Calculated properties

According to PBEsol, Ba4AsSbBr2 in #10 has a formation energy of -1.6 eV/atom.
At the MS0 level, strontium lanthanum silver fluoride (Sr2LaAgF8) in #139 shows a formation energy of -3.6 eV/atom.
According to PBEsol, yttrium vanadium germanide (YV2Ge2) in #139 has a formation energy of -0.6 eV/atom.
According to PBEsol, Ag2CdTiS2Se2 in Fmm2 has a formation energy of -0.6 eV/atom.
At the LDA level, intermetallic LaZn2Al2 in #123 shows a formation energy of -0.4 eV/atom.
At the LDA level, Zr2SSe3 in #2 (remark: doubtful: it includes the strain energy of another functional's geometry) shows a formation energy of -1.4 eV/atom.
At the r2SCAN level, Ga2Al4P3As3 in #156 shows a formation energy of -0.6 eV/atom.
According to optPBE-vdW, intermetallic Ti6PdCu in #200 has a formation energy of -0.2 eV/atom.
At the rVV10 level, Pb2SeS in #12 (remark: doubtful: it includes the strain energy of another functional's geometry) shows a formation energy of -0.6 eV/atom.
At the PBEsol level, Mg2PbGeAs4 in I-4 shows a formation energy of -0.2 eV/atom.
At the r²SCAN-L level, intermetallic BaAg2AlSn in #44 (remark: doubtful: it includes the strain energy of another functional's geometry) shows a formation energy of -0.3 eV/atom.
At the vdW-DF2 level, MgTa2O6 (magnesium tantalate) in #12 shows a formation energy of -3.2 eV/atom.
At the PET-OMat-S+D3(BJ) (machine-learned potential) level, lithium magnesium antimonide (LiMgSb) in #186 shows a formation energy of -0.5 eV/atom.
According to PBEsol, MgZn3Si4As8 in P1 has a formation energy of -0.2 eV/atom.
At the HSE06 level, MoPt2Cu in P4/mmm shows a formation energy of -0.3 eV/atom.
According to rev-vdW-DF2, calcium iridium silicide (Ca2IrSi) in #38 has a formation energy of -0.5 eV/atom.
According to BEEF-vdW, PdRhCo3 in Cmmm (remark: doubtful: it includes the strain energy of another functional's geometry) has a formation energy of 0.1 eV/atom.
At the HSE06 level, cesium barium antimonide (CsBaSb) in #129 shows a formation energy of -0.9 eV/atom.
At the LDA level, intermetallic YPd2In in #225 shows a formation energy of -0.9 eV/atom.
According to PET-OMAD-S (machine-learned potential), intermetallic Ta4AlW5 in #123 has a formation energy of 0.0 eV/atom.
At the LDA level, calcium silver selenide (CaAg2Se2) in #164 (remark: doubtful: it includes the strain energy of another functional's geometry) shows a formation energy of -0.8 eV/atom.
According to SCAN, Mg2Sb3As in C2 has a formation energy of -0.2 eV/atom.
According to r²SCAN+D3(BJ), La2Al3Sn in Pmm2 has a formation energy of -0.6 eV/atom.
At the PBEsol level, TiNi2Al3 in P-3m1 shows a formation energy of -0.5 eV/atom.